Calculated properties

Compound & Symmetry & Case & Theory & Remark & Result \\
\hline
CuC$_2$N$_3$ & #63 & (001) biaxial strain, ε = +2% & HSE06+BSE & - & binding energy of the lowest Q = 0 exciton 0.884 eV; photon energy of the first optically allowed exciton resonance 3.290 eV; RI at 589 nm (incl. excitons) 2.221 \\
TaCr2 & Fd-3m & +0.75% biaxial strain in the (111) plane & r²SCAN & without LO-TO splitting & highest phonon wavenumber at q = 0 (without LO–TO splitting) 411 1/cm \\
rhombohedral KNbO$_3$ & - & applied [11$\bar{2}$0]–[1$\bar{1}$00] shear of +4.5% & BLYP & - & energy difference ΔE with respect to the unstrained lattice 5.337 meV atom⁻¹; shear stress component 2.750 GPa \\
Pb$_4$Cd$_2$Se$_5$Te & #164 & (0001) biaxial strain, ε = +0.75% & HSE06 & - & softest optical mode frequency at q = 0 (negative if unstable) 22.27 1/cm \\